{"compound": "Mg3STe2", "space_group": "P-3m1", "system": "biaxial ε∥ = +2%, (10-10) plane", "method": "HSE06 hybrid DFT", "computed band-gap energy [eV]": 0.87}
{"compound": "Ga2Al2N3As", "space_group": "P3m1", "system": "under an applied pressure of 5 GPa", "method": "PET-MAD-S 1.6 (machine-learned potential)", "lowest zone-center optical phonon frequency (negative if imaginary) [cm^-1]": 78.36}
{"compound": "TiSiO4", "space_group": "I41/a", "method": "DFT (PBEsol)", "remark": "without LO-TO splitting", "highest phonon wavenumber at q = 0 (without LO–TO splitting) [cm^-1]": 895}
{"compound": "L10 MnNi", "space_group": "P4/mmm", "method": "SOGGA11", "DOS within ~0.2 eV of EF [states/eV per atom]": 0.804, "Fermi velocity averaged over the Fermi surface [10⁵ m/s]": 3.306, "spin polarization near EF [%]": -56.27, "maximum local spin moment [Bohr magnetons]": 3.528}
{"compound": "LiAgB2O4", "space_group": "I-4", "method": "MACE-MPA-0 (machine-learned potential)", "Voigt–Reuss–Hill shear modulus [GPa]": 75.11, "VRH Young's modulus [GPa]": 197.6, "C11 [GPa]": 301.5, "C12 [GPa]": 107.1, "C13 [GPa]": 137.1, "C33 [GPa]": 243.6}
{"compound": "CuAgCoBr4", "space_group": "I-4", "system": "ε_[110] = +3%, uniaxial", "method": "CHGNet 0.3.0 (machine-learned potential)", "lowest zone-center optical phonon frequency (negative if imaginary) [cm^-1]": 26.26}
{"compound": "SrCaCdAsP", "space_group": "Cmc21", "method": "r2SCAN meta-GGA", "computed band-gap energy [eV]": 1.30}
{"compound": "MgZrZn", "space_group": "P4/nmm", "method": "HSE06 hybrid DFT", "lowest zone-center optical phonon frequency (negative if imaginary) [cm^-1]": 82.85}
{"compound": "CoPt2Al4", "space_group": "R-3m", "system": "(0001) plane strained biaxially by +2.4%, remaining dimensions unchanged", "method": "MACE-MPA-0 (machine-learned potential)", "remark": "without LO-TO splitting", "highest phonon wavenumber at q = 0 (without LO–TO splitting) [cm^-1]": 304}
{"compound": "MnPdNi2", "space_group": "P4/mmm", "method": "PET-OMat-S (machine-learned potential)", "V/N [Å^3/atom]": 12.6}
{"compound": "Ag4Sn2S2TeSe3", "space_group": "P1", "method": "PET-OMat-S (machine-learned potential)", "Voigt–Reuss–Hill shear modulus [GPa]": 12.39, "VRH Young's modulus [GPa]": 33.82, "highest Γ-point phonon frequency of the simulation cell [cm^-1]": 271.6, "ΔE_mix vs. Cmc21 Ag2SnSSe2 and Cmc21 Ag2SnSTe2 [meV per atom]": 2.141, "ν (Hill average)": 0.364, "polycrystalline longitudinal elastic wave velocity vl [km/s]": 3.287}
{"compound": "In2Ga2AlN5", "space_group": "R3m", "method": "DFT-LDA", "electron effective mass m* [m_e]": 0.10}
{"compound": "Ga2Al4Sb3As3", "space_group": "Pmm2", "method": "DFT-LDA", "V/N [Å^3/atom]": 25.4}
{"compound": "HfNb2N", "space_group": "P4/nmm", "method": "PET-OMat-S (machine-learned potential)", "remark": "without LO-TO splitting", "highest phonon wavenumber at q = 0 (without LO–TO splitting) [cm^-1]": 518}
{"compound": "KSrSb", "space_group": "F-43m", "method": "RS-DDH", "computed band-gap energy [eV]": 2.12}
{"compound": "CdAlBiS", "space_group": "R3m", "method": "DFT (PBEsol)", "V/N [Å^3/atom]": 28.2}